{"compound": "Ba2NiF6", "space_group": "I4/mmm", "system": "(103) surface, ending in half a plane of F over F and F", "method": "r2SCAN+U", "on-site magnetic moment μ of the outermost Ni atoms [Bohr magnetons]": 1.71}
{"compound": "TbMnSi", "space_group": "P4/nmm", "system": "(103) surface plane, terminated by Si over Tb, Mn and Si", "method": "r²SCAN", "remark": "4f moments left out", "on-site magnetic moment μ of the outermost Mn atoms [Bohr magnetons]": 3.63}
{"compound": "Y₂IrO₆", "space_group": "P2₁/c", "system": "(102̄) surface plane, terminated by O over O and Y", "method": "r²SCAN", "on-site magnetic moment μ of the outermost Ir atoms [Bohr magnetons]": 1.04}
{"compound": "TbMn₄Al₈", "space_group": "I4/mmm", "system": "(110) surface plane, terminated by half a layer of Mn over 2 Al", "method": "r²SCAN", "remark": "4f moments left out", "on-site magnetic moment μ of the outermost Mn atoms [Bohr magnetons]": 3.87}
{"compound": "Cu2PtO5", "space_group": "C2/c", "system": "(100) surface, ending in O over Cu", "method": "r²SCAN", "on-site magnetic moment μ of the outermost O atoms [Bohr magnetons]": 0.38}
{"compound": "LaMnSbO", "space_group": "P4/nmm", "system": "(110) surface plane, terminated by half a layer of MnO over LaSb", "method": "r²SCAN", "on-site magnetic moment μ of the outermost Mn atoms [Bohr magnetons]": 4.27}
{"compound": "BaMnP₂O₇", "space_group": "P2₁/c", "system": "(011) surface plane, terminated by Ba over O, Mn and O", "method": "r2SCAN+U", "on-site magnetic moment μ of the outermost Mn atoms [Bohr magnetons]": 3.96}
{"compound": "PrYbSe3", "space_group": "Cmcm", "system": "(011) surface, ending in Se over Se, Se and Pr2Yb2", "method": "r2SCAN+rVV10", "remark": "4f moments left out", "on-site magnetic moment μ of the outermost Yb atoms [Bohr magnetons]": 0.61}
{"compound": "hexagonal Mn₅Si₃", "space_group": "P6₃/mcm", "system": "(101̄0) surface plane, terminated by Si over Mn", "method": "r²SCAN", "on-site magnetic moment μ of the outermost Mn atoms [Bohr magnetons]": 2.94}
{"compound": "Ba₄TiRu₃O₁₂", "space_group": "R3̄m", "system": "(011̄2) surface plane, terminated by BaO over BaO₂", "method": "r²SCAN", "on-site magnetic moment μ of the outermost Ru atoms [Bohr magnetons]": 0.75}
{"compound": "MnU₂N₃", "space_group": "Immm", "system": "(001) surface plane, terminated by N over U", "method": "r²SCAN", "on-site magnetic moment μ of the outermost U atoms [Bohr magnetons]": 1.89, "on-site magnetic moment μ of the outermost Mn atoms [Bohr magnetons]": 2.36}
{"compound": "BaCo₃O₆", "space_group": "C2/m", "system": "(010) surface plane, terminated by CoO₂ over BaCoO₂", "method": "r2SCAN+U", "on-site magnetic moment μ of the outermost Co atoms [Bohr magnetons]": 1.76}
{"compound": "C₁₀H₁₈Cu₂N₄O₁₀", "space_group": "P1̄", "system": "(010) surface plane, terminated by half a layer of H over O, 2 H, half a layer of H and NO", "method": "r2SCAN+rVV10", "on-site magnetic moment μ of the outermost Cu atoms [Bohr magnetons]": 0.66}
{"compound": "Cu₂FeSiSe₄", "space_group": "I4̄2m", "system": "(101) surface plane, terminated by half a layer of Fe over Se", "method": "r²SCAN", "on-site magnetic moment μ of the outermost Fe atoms [Bohr magnetons]": 3.08}
{"compound": "CoPd₇", "space_group": "I4/mmm", "system": "(114) surface plane, terminated by CoPd₇ over CoPd₇", "method": "r²SCAN", "on-site magnetic moment μ of the outermost Pd atoms [Bohr magnetons]": 0.31, "on-site magnetic moment μ of the outermost Co atoms [Bohr magnetons]": 2.39}
{"compound": "Fe₈Al₂Si", "space_group": "C2/m", "system": "(010) surface plane, terminated by Fe₈Al₂Si over Fe₈Al₂Si", "method": "r²SCAN", "on-site magnetic moment μ of the outermost Fe atoms [Bohr magnetons]": 2.82}
{"compound": "V₁₂O₂₉", "space_group": "C2/m", "system": "(401) surface plane, terminated by O (out of VO) over O, V (out of VO) and O", "method": "r²SCAN", "on-site magnetic moment μ of the outermost V atoms [Bohr magnetons]": 0.06}
{"compound": "L21 Co₂CrAl", "system": "(110) surface plane, terminated by Co₂CrAl over Co₂CrAl", "method": "r²SCAN", "on-site magnetic moment μ of the outermost Co atoms [Bohr magnetons]": 1.26, "on-site magnetic moment μ of the outermost Cr atoms [Bohr magnetons]": 2.47}
{"compound": "Ba2TmCu3O7", "space_group": "Pmmm", "system": "(011) surface, ending in half a plane of O over O and Cu", "method": "r²SCAN", "remark": "4f moments left out", "on-site magnetic moment μ of the outermost Cu atoms [Bohr magnetons]": 0.47}
{"compound": "Ag₂VF₆", "space_group": "P4₂/mnm", "system": "(001) surface plane, terminated by Ag over 2 F", "method": "r2SCAN+U", "on-site magnetic moment μ of the outermost V atoms [Bohr magnetons]": 0.78}
{"compound": "VTe₄", "space_group": "P4/mcc", "system": "(110) surface plane, terminated by Te over Te and V", "method": "r2SCAN+rVV10", "on-site magnetic moment μ of the outermost V atoms [Bohr magnetons]": 1.80}
{"compound": "PbCrO(BO₃)", "space_group": "Pnma", "system": "(100) surface plane, terminated by O (out of 3 O) over B, 2 O (out of 3 O) and O", "method": "r2SCAN+U", "on-site magnetic moment μ of the outermost Cr atoms [Bohr magnetons]": 2.34}
{"compound": "L21 Ru₂FeSi", "system": "(110) surface plane, terminated by Ru₂FeSi over Ru₂FeSi", "method": "r²SCAN", "on-site magnetic moment μ of the outermost Ru atoms [Bohr magnetons]": 0.48, "on-site magnetic moment μ of the outermost Fe atoms [Bohr magnetons]": 3.30}
{"compound": "FeNi", "space_group": "C2/m", "system": "(100) surface, ending in FeNi over FeNi", "method": "r²SCAN", "on-site magnetic moment μ of the outermost Ni atoms [Bohr magnetons]": 0.84, "on-site magnetic moment μ of the outermost Fe atoms [Bohr magnetons]": 3.13}